DFT results

Formula; Space group; Case; Method; Remark; Cell volume per atom [Å^3/atom]
Ni4Ta3; No. 139; -; EAM (force field); doubtful: it relaxed to a cell whose proportions differ from the given one's by over 8%; 14
AlIr6Zr; No. 123; -; PET-MAD-S 1.6 (machine-learned potential); -; 15
AuIn2Ti3; No. 123; (001) in-plane biaxial strain of +3%; PBEsol; -; 18
IrLiNbTl; No. 216; -; PBEsol; -; 16